{"compound": "tetragonal CsTl2I2Cl", "space_group": "I4/mmm", "method": "r2SCAN+rVV10", "net magnetization [μB per atom]": 0.00}